Y3U2O10 [#12] was studied in r2SCAN, where its volume equals 13 Å³/atom. barium triselenide [#113] was studied in the study of doping limits (r²SCAN, against HSE06's band edges), where its n-type doping limit below the conduction-band bottom equals 0.39 eV and its p-type doping limit above the valence-band top equals -0.31 eV.